* gas-phase reaction Mo(PF3)2⁻ → Mo(PF3) + PF3⁻: ωB97M-V//ωB97X-D3(BJ) (remark: not checked against measurements; a ground state's spin is unsure) D(0 K) 3.49 eV
* a-InGaZnO4 (cooling rate 270 K/ps), O atom (bonded to 4 In; 3.25 Å from the defect) at an O vacancy holding two H (charge +2; as one H on metal and a hydroxyl; the missing O was bonded to 2 In and 2 Zn; nearest metals Zn at 1.7 Å, Zn at 1.9 Å, In at 2.9 Å, In at 3.4 Å and Ga at 3.5 Å): r²SCAN (remark: not checked against measurements; a learned potential made the glass; includes a lasting rearrangement of the glass; without the cell's charged background, about 0.2 eV higher per unit of positive charge; with the core hole its sign may differ) initial-state ΔBE(O 1s) vs. the O mean in the defect-free film -0.46 eV, O 1s binding energy shift in the initial-state approximation, relative to the same atom without the defect 0.13 eV
* amorphous In-Ga-Zn oxide (In:Ga:Zn = 1:1:4), In atom (bonded to 6 O; 3.29 Å from the defect) at interstitial H (charge -1; as H on metal; nearest metals In at 1.8 Å, Ga at 2.4 Å, Zn at 2.6 Å, Zn at 2.7 Å and Ga at 3.3 Å): LAK on r2SCAN geometries (remark: such values missed their lab check, which had only other elements; a learned potential made the glass; usually not the lowest form at this charge) indium-115 quadrupolar coupling C_Q 200 MHz
* N_O defect in a-In-Ga-Zn-O with a cation ratio of In:Ga:Zn = 4:2:3, at an O site originally bonded to Ga at 1.85 Å, In at 2.09 Å, In at 2.14 Å: HSE06 (relaxed in HSE06) (remark: a learned potential made the glass; not checked against measurements, and a related check on crystals missed; one site in one model; includes a lasting rearrangement of the glass) transition level ε(0/−) measured down from the CBM 0.42 eV, transition level ε(+/−) measured from the VBM 1.48 eV, acceptor ionization energy (0/−) 1.85 eV